diffusion of Al along the fcc Rh Σ5 (310)[001] symmetric tilt GB | RPBE (remark: the same calculation in r2SCAN missed its lab check; may depend on the cell's width) | activation enthalpy of diffusion in the [001] direction, including any defect formation enthalpy: 1.97 eV | activation energy in the easiest direction minus the bulk value: -1.24 eV | activation energy in the easiest direction minus the bulk value, plus the segregation energy: -1.39 eV